First-principles data

| formula | symmetry | case | measured | functional | remark | result |
|---|---|---|---|---|---|---|
| ScCuSi | Pnma | (101) surface | - | r2SCAN | on (101), nearest to Cu | final-state energy for CH4 dissociation onto adjacent sites (r2SCAN) -0.86 eV |
| LiWSbO6 | P312, No. 149 | - | - | r²SCAN+rVV10 | - | cell volume per atom 10 Å³/atom |
| NdNi4In | F-43m, No. 216 | compare: mixture | - | LDA | 4f levels left out | DFT-LDA atomic volume 14.05 Å³/atom; LDA formation energy -0.345 eV per atom |
| 4H polytype of SiC containing 10^18 Al dopant atoms/cm³ after growth at 1600 °C with anion share 0.8 | - | - | - | VASP (PBEsol with hybrid band edges) | in holes, at the solubility limit | log10 of the maximum achievable doping in cm⁻³ 16.93 |
| SmAlO3 perovskite | - | - | formation enthalpy = -1790 kJ/mol (perovskite, 298 K) | r2SCAN | - | enthalpy of formation -3.6 eV per atom |
| Ca2Ge | Fm-3m | - | - | r2SCAN | - | ρ_calc 2.75 g/cm³; cohesive energy E_c 3.41 eV per atom |
| Sr2GaSbO6 | Fm-3m | element: O, temperature: 1200, vacancies: 2 | - | PET-MAD, by classical dynamics | an upper limit | log₁₀ D*(O) (value or upper bound, 1200 K, 2% O vacancies, uMLIP MD) -6.83 cm²/s; log₁₀ O-ion conductivity (or upper bound) at 1200 K with 2% O vacancies from MD with a universal interatomic potential -1.28 S/cm |
| Sr2RhTaO6 | P21/c | - | - | HSE06 | - | theoretical band gap E_g 3.1 eV |
| PdPtSi3 | P6_3mc, No. 186 | compare: mixture | - | BEEF-vdW | - | E_f (BEEF-vdW) -0.308 eV per atom; Bayesian error estimate for the energy of formation (BEEF-vdW) 0.136 eV per atom; spread in the energy relative to the mixture of competing phases 28 meV/atom; share of ensemble functionals that energetically favor it over the mixture of competing phases 0.0 % |
| LaIr3B2 | P6/mmm, No. 191 | (10-11) surface plane | - | r²SCAN+rVV10 | - | surface energy per unit area 1.9 J/m2 |
| CoIr3 | Pm-3m | - | - | r2SCAN | - | cell volume per atom 14 Å³/atom |
| TlPd2Se3 | P-3m1, No. 164 | - | - | r²SCAN+rVV10 | - | cell volume per atom 23 Å³/atom |